First-principles data

tetragonal Ge2NbRh3 in P4/mmm, No. 123 | DFT-HSE06 | volume 14.3 Å³ per atom
orthorhombic ordered Ge0.75Sn0.25O2 in Pmmm, No. 47 | DFT-PBEsol | volume 10.1 Å³ per atom
rhombohedral Ru3Si4W in R3, No. 146 | DFT-HSE06 | volume 13.2 Å³ per atom
tetragonal CoNbSi in P4/nmm, No. 129 | DFT-PBEsol | volume 13.2 Å³ per atom
Y2RuNiZn in Imm2, +1% biaxial strain in the (001) plane | DFT-PBEsol | volume 18.7 Å³ per atom
MnIn in P4/mmm | TM | volume 16.5 Å³ per atom
TaNbPt2Zn8 in C2/m | DFT-r2SCAN | volume 14.7 Å³ per atom
rhombohedral AlO3V in R-3, No. 148 | DFT-PBEsol | volume 9.2 Å³ per atom
InGaSSe in Cm | rev-vdW-DF2 | volume 23.7 Å³ per atom
orthorhombic C3HfTiW in Imm2, No. 44 | PET-OMAD-S (machine-learned potential) | volume 10.7 Å³ per atom
trigonal AsGa3N3Sb in P3m1, No. 156 | r²SCAN+SOC | volume 14.8 Å³ per atom
cubic AlCuIrRu in F-43m, No. 216 | SCAN | volume 12.7 Å³ per atom
rhombohedral LiLu2NbO6 in R3, No. 146 | SevenNet-0+D3(BJ) (machine-learned potential) | volume 12.5 Å³ per atom
cubic ordered Sn0.5Ge2.5N4 in F-43m, No. 216, ε_biax = -0.8% in the (001) plane | PET-MAD-S 1.6 (machine-learned potential) | volume 10.4 Å³ per atom
hexagonal MoNiRu2 in P-6m2, No. 187, pressurized to 3 GPa | vdW-DF-cx | volume 13.2 Å³ per atom
tetragonal GeSi2 in I41/amd, No. 141, ε_biax = +1.6% in the (001) plane | DFT-PBEsol | volume 21.2 Å³ per atom